Simulation summary

| formula | symmetry | system | theory | remark | γ_surf [J m-2] | experiment |
|---|---|---|---|---|---|---|
| tetragonal BaCo2Ge2 | No. 139 | (1 0 0) surface, slab thickness = 4.0 Å | MS0 | doubtful: it includes the strain energy of another functional's geometry | 1.14 | - |
| orthorhombic Sr2ZnPAs | No. 36 | (1 1 0) surface, slab thickness = 4.1 Å | optB88-vdW | doubtful: it includes the strain energy of another functional's geometry | 0.79 | - |
| Ti3NbFe2 | P4/mmm | (110) surface, 4.1 Å film | PBEsol | - | 2.31 | - |
| Co4Ni | Immm | (010) surface, 5.2 Å film | EAM (force field) | - | 3.10 | - |
| CuHgO2 | C2/m | (010) surface, 4.5 Å film | PBEsol | - | 1.29 | - |
| monoclinic BaSiSe3 | No. 12 | (0 0 1) surface, slab thickness = 21.3 Å | LDA | doubtful: it includes the strain energy of another functional's geometry | 0.21 | - |
| orthorhombic gallium | No. 63 | (0 1 0) surface, slab thickness = 4.0 Å | MACE-MPA-0 (machine-learned potential) | - | 0.53 | Ga (Cmce): mean surface energy 0.77 J/m² (293 K) |
| GaAlNSb | Cc | (010) surface, 11.2 Å film | r2SCAN+SOC | doubtful: it includes the strain energy of another functional's geometry | 0.60 | - |
| tetragonal Co2PdSi2 | No. 127 | (1 0 0) surface, slab thickness = 13.2 Å | LDA | doubtful: it includes the strain energy of another functional's geometry | 2.63 | - |
| monoclinic CsHgBrI2 | No. 11 | (0 0 1) surface, slab thickness = 8.2 Å | HSE06 | - | 0.04 | - |
| orthorhombic PdAg5 | No. 65 | (1 0 0) surface, slab thickness = 4.0 Å | EAM (force field) | - | 1.08 | - |
| tetragonal CaRhBi2 | No. 129 | (1 0 1) surface, slab thickness = 8.2 Å | PBEsol | - | 0.59 | - |
| rhombohedral Cu3Al4 | No. 166 | (11-20) surface, slab thickness = 5.6 Å | PET-OMat-S (machine-learned potential) | - | 1.15 | - |
| tetragonal ordered Cd0.6Zn0.4Se0.2Te0.8 | No. 119 | (1 0 0) surface, slab thickness = 8.8 Å | LDA | doubtful: it includes the strain energy of another functional's geometry | 0.38 | - |
| orthorhombic FePtCu | No. 44 | (0 1 0) surface, slab thickness = 9.1 Å | r2SCAN | - | 2.18 | - |
| triclinic NaPSe3 | No. 2 | (1 0 0) surface, slab thickness = 17.6 Å | r2SCAN | - | 0.13 | - |